WCo6Al5 (space group Cmmm), no spin | v2-sregTM | average DOS within approximately ±0.4 eV of the Fermi level: 0.804 states/eV per atom
monoclinic Nb2SnReSe8 (space group Cm), [010] axis strained by +2.25%, remaining dimensions unchanged | r2SCAN+rVV10 (remark: doubtful: the average over energy may be far from the value at the Fermi level itself, and can even change the other way) | average DOS within approximately ±0.4 eV of the Fermi level: 0.363 states/eV per atom
hexagonal ScAgZn4 (space group P63mc) | hybrid DFT (HSE06) | average DOS within approximately ±0.4 eV of the Fermi level: 0.406 states/eV per atom
MoCoPt2 (space group Pmm2), spins up-down-up-down | AM05 | average DOS within approximately ±0.4 eV of the Fermi level: 1.099 states/eV per atom | maximum site-projected spin moment: 1.574 Bohr magnetons | relative energy vs. the run started with all spins parallel: 33.00 meV per Co atom
orthorhombic MgCd2Y3Au2Ag (space group Amm2), Amm2-ordered, unlike-pair fraction 67% | HISS | average DOS within approximately ±0.4 eV of the Fermi level: 0.532 states/eV per atom
trigonal ordered HfTaS2.5Se1.5 (space group P3m1), at p = 6 GPa | DFT (LDA) | average DOS within approximately ±0.4 eV of the Fermi level: 0.353 states/eV per atom
orthorhombic Lu4CSeS (space group Imma), with the lattice vectors of Y4CSeS | DFT (r2SCAN) | average DOS within approximately ±0.4 eV of the Fermi level: 0.474 states/eV per atom
monoclinic ZnAuAg3 (space group Cm) | DFT-PBEsol | average DOS within approximately ±0.4 eV of the Fermi level: 0.270 states/eV per atom
orthorhombic VNbO4 (space group Cmm2), up-up-down spin configuration | LDA+U | average DOS within approximately ±0.4 eV of the Fermi level: 0.448 states/eV per atom | degree of spin polarisation around E_F: 20.81 % | maximum site-projected spin moment: 1.672 Bohr magnetons | ΔE vs. the state converged from a ferromagnetic initial guess: 103.9 meV per V atom
tetragonal CrRhPtPd (space group P4mm) | DFT-PBEsol | average DOS within approximately ±0.4 eV of the Fermi level: 0.989 states/eV per atom | maximum site-projected spin moment: 1.469 Bohr magnetons
trigonal PdIr6Sn4 (space group P3m1), with the lattice vectors of PdNi6Sn4 | GAM | average DOS within approximately ±0.4 eV of the Fermi level: 0.573 states/eV per atom
rhombohedral MnIr3O8 (space group R-3m), +2% strain applied along the [11-20] axis | DFT (LDA) | average DOS within approximately ±0.4 eV of the Fermi level: 0.699 states/eV per atom | degree of spin polarisation around E_F: 1.61 % | maximum site-projected spin moment: 2.535 Bohr magnetons
monoclinic ordered Ba0.25Sr0.25Ca0.5ZnSn (space group C2/m) | DFT (r2SCAN) (remark: doubtful) | average DOS within approximately ±0.4 eV of the Fermi level: 0.210 states/eV per atom
monoclinic La5ScP6 (space group C2/m) | DFT-PBEsol | average DOS within approximately ±0.4 eV of the Fermi level: 0.204 states/eV per atom
rhombohedral ordered SnSi2.5Ge1.5C2 (space group R3m), at p = 1.5 GPa | rev-vdW-DF2 | average DOS within approximately ±0.4 eV of the Fermi level: 0.205 states/eV per atom
monoclinic TaNb2Cu2Al7 (space group Cm) | SCAN | average DOS within approximately ±0.4 eV of the Fermi level: 0.524 states/eV per atom
Au2SnBi (space group P-6m2), P-6m2 order with 50% unlike pairs | r2SCAN+D3(BJ) | average DOS within approximately ±0.4 eV of the Fermi level: 0.392 states/eV per atom
orthorhombic Nb3Ru6AlNi2 (space group Immm), with the lattice vectors of Nb3Ru6Ti2Al | DFT (r2SCAN) | average DOS within approximately ±0.4 eV of the Fermi level: 1.124 states/eV per atom
La3Ni2O6 (space group I4/mmm), at 4 GPa | DFT-PBEsol | average DOS within approximately ±0.4 eV of the Fermi level: 0.464 states/eV per atom
rhombohedral Ta7Zn6 (space group R-3m) | DFT (r2SCAN) | average DOS within approximately ±0.4 eV of the Fermi level: 0.449 states/eV per atom
trigonal GeTi4S7Se3 (space group P3m1) | SOGGA | average DOS within approximately ±0.4 eV of the Fermi level: 0.277 states/eV per atom
monoclinic Zr3Te2Se (space group C2/m) | r2SCAN+D3(BJ) | average DOS within approximately ±0.4 eV of the Fermi level: 0.533 states/eV per atom
hexagonal HfNbCS (space group P63mc) | r2SCAN-L | average DOS within approximately ±0.4 eV of the Fermi level: 0.359 states/eV per atom
Ir5Co (space group Amm2), spins up-up-down-down | OFR2 | average DOS within approximately ±0.4 eV of the Fermi level: 1.250 states/eV per atom | maximum site-projected spin moment: 1.441 Bohr magnetons
U2Cu4P5 (space group I4/mmm) | r2SCAN+SOC | average DOS within approximately ±0.4 eV of the Fermi level: 0.560 states/eV per atom | maximum site-projected spin moment: 1.670 Bohr magnetons | maximum absolute local orbital moment: 1.133 Bohr magnetons
orthorhombic HfCoSi (space group Pnma), +2.4% biaxial strain in (001), no Poisson relaxation | DFT (r2SCAN) | average DOS within approximately ±0.4 eV of the Fermi level: 0.659 states/eV per atom | strain energy E_s: 20.82 meV per atom | mean in-plane stress (negative in compression): 9.383 GPa
orthorhombic Ba2Hf13O22 (space group Cmce) | DFT-PBEsol | average DOS within approximately ±0.4 eV of the Fermi level: 0.284 states/eV per atom
hexagonal Ti5Pb3 (space group P63/mcm), +2.4% strain applied along the [0001] axis | DFT (LDA) | average DOS within approximately ±0.4 eV of the Fermi level: 1.148 states/eV per atom
BaW7O9 (space group P4/mmm) | hybrid DFT (HSE06) | average DOS within approximately ±0.4 eV of the Fermi level: 0.441 states/eV per atom
tetragonal NiIn5 (space group I4/mcm), biaxially strained by -0.75% in the (001) plane | DFT (LDA) | average DOS within approximately ±0.4 eV of the Fermi level: 0.366 states/eV per atom
orthorhombic Ti3Ru3IrPt2Sn3 (space group Imm2), +2.25% strain applied along the [100] axis | SG4 (remark: doubtful: the average over energy may be far from the value at the Fermi level itself, and can even change the other way) | average DOS within approximately ±0.4 eV of the Fermi level: 0.423 states/eV per atom
trigonal V2Sn3S2Se8 (space group P3m1), with the lattice vectors of Ta2Sn3S2Se8 | rev-vdW-DF2 | average DOS within approximately ±0.4 eV of the Fermi level: 0.461 states/eV per atom | degree of spin polarisation around E_F: 65.90 % | maximum site-projected spin moment: 1.311 Bohr magnetons